Simulation summary

Q: What does GGA-PBEsol give for the band of the bend of CH bonded to two C and Hf (the 6th highest in wavenumber of 6 such; 3 modes per cell) at the reacting site after the step O-Hf(C5H5)(NMe2)2* → O-HfH(C5H5)(NMe2)* + MeN=CH2 (earlier: HfCp(NMe2)3 binds at O-H and loses NMe2 as HNMe2) on α-cristobalite SiO2(101) with 4.9 single silanols per nm² (1.6 nm² cell) (remark: not checked against measurements; the product may have lower forms; rough, from few k-points)?
A: The IIR per cell (in-plane, x + y) is 36 km/mol.